Calculated properties

compound	case	method	remark	result
clean monoclinic HfO2(-111) slab	surface O atom (bonded to H and 2 Hf; 0.1 Å above the adsorbate-free surface's top heavy atom) beside reacted HCOOH (split into CHO2 (on Hf) and H (on O)), surface coverage 0.76 nm⁻²	PBEsol ΔSCF on r²SCAN+rVV10 geometries	its lab check passed, but had no case like this; other products may be lower	oxygen 1s ionisation energy referred to the adsorbate-free surface's vacuum level after calibration against a single measured line 537.12 eV; O 1s CLS relative to the substrate component 1.46 eV
(2×1)-reconstructed Si(100) surface with one Si–OH and one Si–H per dimer, all Si–OH on the same side of the row	O atom (in O3Ru; bonded to Ru, and to 2 Si of the surface; one of 2 alike) of reacted RuO4 (split into O2Ru (on Si) and 2 × O (on Si)), surface coverage 0.85 nm⁻²	r²SCAN ΔSCF on r²SCAN+rVV10 geometries	its lab check passed, but had no case like this; other products may be lower	oxygen 1s ionisation energy referred to the adsorbate-free surface's vacuum level after calibration against a single measured line 535.99 eV
clean Al(111)	O atom (in CO; bonded to C) of the adsorbed product of the step Ru(dmbd)(CO)3 → Ru(dmbd)(CO)2* + CO* (dmbd = 2,3-dimethylbutadiene), surface coverage 0.91 nm⁻²	r²SCAN ΔSCF on r²SCAN+rVV10 geometries	its lab check passed, but had no case like this; the product may have lower forms	O 1s core-electron binding energy (CEBE) from EF on a scale anchored to one measured line 532.60 eV
non-crystalline InGaZnO4 carrying 6.9 OH per nm² of surface	O atom (in CH4GaO; bonded to H and Ga, and to Ga of the surface) of the adsorbed product of the step O-GaMe2* + H2O → O-GaMe(OH)* + CH4 (earlier: GaMe3 binds at O-H and loses Me as CH4), surface coverage 0.86 nm⁻²	r²SCAN ΔSCF on r²SCAN+rVV10 geometries	its lab check passed, but had no case like this; one small patch, and a learned potential made the glass; the surface is metastable, as it has a lower form; the product may have lower forms	oxygen 1s ionisation energy referred to the adsorbate-free surface's vacuum level after calibration against a single measured line 537.67 eV; O 1s CLS relative to the substrate component 3.13 eV; O 1s core-level shift excluding final-state screening, relative to the same line of the substrate 1.50 eV; ΔBE_final(O 1s) vs. substrate peak 1.63 eV
OH-terminated m-ZrO2(001) (7.5 bridging OH nm⁻²)	surface O atom (bonded to 2 Zr, and to Mo of the adsorbate; 0.9 Å below the adsorbate-free surface's top heavy atom) beside the adsorbed product of the step O-H* + MoO2Cl2 → O-MoO2Cl* + HCl, surface coverage 0.93 nm⁻²	HSE06 ΔSCF on r²SCAN+rVV10 geometries	its lab check passed, but had no case like this; the product may have lower forms	oxygen 1s ionisation energy referred to the adsorbate-free surface's vacuum level after calibration against a single measured line 534.58 eV; O 1s CLS relative to the substrate component -0.46 eV
α-cristobalite SiO2 (101) with silanol number αOH = 4.9 nm⁻² (single silanols)	surface O atom (bonded to Si, and to Zr of the adsorbate; 0.1 Å below the adsorbate-free surface's top heavy atom) beside reacted Zr(NEtMe)4 (turned into C12H34N4Zr (with H2 from the slab, on O)), surface coverage 0.61 nm⁻²	HSE06 ΔSCF on r²SCAN+rVV10 geometries	its lab check passed, but had no case like this; other products may be lower	oxygen 1s ionisation energy referred to the adsorbate-free surface's vacuum level after calibration against a single measured line 536.62 eV; O 1s CLS relative to the substrate component -1.33 eV
bare β-Ga2O3(010)	surface O atom (bonded to H and 2 Ga; 0.2 Å below the adsorbate-free surface's top heavy atom) beside reacted acetylacetone (enol) (split into C5H7O2 (on Ga) and H (on O)), coverage 0.73 per nm²	r²SCAN ΔSCF on r²SCAN+rVV10 geometries	its lab check passed, but had no case like this; the surface is metastable, as it has a lower form; other products may be lower	oxygen 1s ionisation energy referred to the adsorbate-free surface's vacuum level after calibration against a single measured line 538.01 eV; O 1s CLS relative to the substrate component 1.66 eV; O 1s core-level shift excluding final-state screening, relative to the same line of the substrate 0.86 eV; ΔBE_final(O 1s) vs. substrate peak 0.80 eV
hydroxylated (0001) surface of wurtzite ZnO with 5.6 bridging OH groups per nm²	surface O atom (bonded to 2 H and Zn; donating 2 H bonds to O; 0.5 Å above the adsorbate-free surface's top heavy atom) beside reacted acetic acid (split into C2H3O2 (on Zn) and H (on O)), surface coverage 0.92 nm⁻²	r²SCAN ΔSCF on r²SCAN+rVV10 geometries	the slab has an unscreened polarization field; the slab's own field lowers the top's lines by roughly 0.2 eV against the substrate's; other products may be lower	oxygen 1s ionisation energy referred to the adsorbate-free surface's vacuum level after calibration against a single measured line 536.31 eV; O 1s CLS relative to the substrate component 3.04 eV; O 1s core-level shift excluding final-state screening, relative to the same line of the substrate 1.20 eV
hydroxylated α-Al2O3(0001), with 15.3 bridging OH per nm²	surface O atom (bonded to H and 2 Al, and to In of the adsorbate; donating 2 H bonds to O; level with the adsorbate-free surface's top heavy atom; one of 2 alike) beside intact adsorbed InCl3, coverage 0.73 per nm²	HSE06 ΔSCF on r²SCAN+rVV10 geometries	its lab check passed, but had no case like this	oxygen 1s ionisation energy referred to the adsorbate-free surface's vacuum level after calibration against a single measured line 535.90 eV; O 1s CLS relative to the substrate component 1.74 eV
clean Ru(0001)	O atom (in ClMoO; bonded to Mo, and to Ru of the surface) of reacted MoOCl4 (split into ClMoO (on Ru) and 3 × Cl (on Ru)), surface coverage 0.99 nm⁻²	RPBE ΔSCF on r²SCAN+rVV10 geometries	its lab check passed, but had no case like this; other products may be lower	O 1s core-electron binding energy (CEBE) from EF on a scale anchored to one measured line 529.84 eV
gaseous trifluoroacetic acid (CF3COOH)	O atom (bonded to C), isolated molecule	PBEsol ΔSCF on r²SCAN+rVV10 geometries	-	O 1s CEBE (vs. vacuum, calibrated to one measured line) 539.48 eV; O 1s chemical shift referenced to the oxygen atom bonded to 2 H in the free H2O molecule -0.42 eV
Mo(110), with half a layer of O in threefold hollows (2×1)	O atom (bonded to H and C, and to 2 Mo of the surface) of intact adsorbed MeOH, coverage 0.89 per nm²	r²SCAN ΔSCF on r²SCAN+rVV10 geometries	-	O 1s core-electron binding energy (CEBE) from EF on a scale anchored to one measured line 533.95 eV